First-principles data

Task: estimate the RPBE//rev-vdW-DF2 result for bond scission in adsorbed HfNF yielding HfF* + N* on the Hf/N termination of HfN(100) (remark: the saddle has no imaginary mode on a rigid slab; the program warned about an electronic state).
Answer: activation barrier from the adsorbed reactant 2.98 eV